At the optB88-vdW level, antiperovskite Ca3PbO shows a longitudinal speed of sound in a polycrystal of 4.878 km/s, a transverse speed of sound in a polycrystal of 3.065 km/s and an elastic Debye temperature of 355.6 K.
At the LDA level, Mg3Zn2Cd3Se8 [Pm] shows an energy of formation of -0.82 eV per atom.
At the PBE level, CrTiZrN3 [Imm2] (+1% isotropic strain within the (001) plane) shows a volume of 10.4 Å³ per atom.
According to r²SCAN, a sheet of Pb2SSe has a computed smallest direct gap of 1.877 eV.
According to rev-vdW-DF2, NbTiN2 [P4/mmm] (-2% biaxial strain in the (100) plane) has a volume of 10.0 Å³ per atom.
At the PBEsol level, PdPtTe2 [P-3m1] (+1.2% uniaxial strain along [1-100]) shows a density of states within about 0.2 eV of the Fermi level of 0.509 states/eV per atom, an energy relative to the unstrained cell of 0.517 meV/atom and a uniaxial stress, positive in tension of 0.692 GPa.
According to PBEsol, W2MoSi6 [C2/m] has a shortest distance from W to its first shell of neighbours of 2.606 Å and a longest distance from W to its first shell of neighbours of 2.622 Å.
At the PBE+D3(BJ) level, LuNbSe4 [P-6m2] shows a density of states within about 0.2 eV of the Fermi level of 1.067 states/eV per atom.